{"compound": "H at an interstitial site near the interface between (001)-oriented bixbyite In2O3 and an amorphous Al2O3 overlayer", "system": "2.6 Å into the bixbyite In2O3 from interface 2, bonded to 1 O at charge +1, bonded to 1 Al + 1 In at charge -1", "method": "HSE06", "remark": "one site in one model; one charge is only metastable; this method missed its lab check; includes rebonding", "vertical level above valence band of bixbyite In2O3 (charge 0 to +1) [eV]": 0.39, "relaxation energy after the vertical transition (charge 0 to +1) [eV]": 5.01, "mass-weighted displacement ΔQ between the charge states (+1/0) [amu^½ Å]": 7.6}